Calculated properties

We ran RPBE on Co on the Ru site at the coincidence interface between RuAl(110) and Si-terminated 3C-SiC(111) (Γ = 1/1.64 atoms/nm², 13:20 interface supercell, twisted by 16.1°, SiC lattice strained 0.8% and -1.3%) (remark: not checked against measurements; an idealized interface, with no sites tried inside the SiC) and found that its lowest segregation energy, referenced to a substitutional site in bulk RuAl (negative values favour segregation) is -0.03 eV.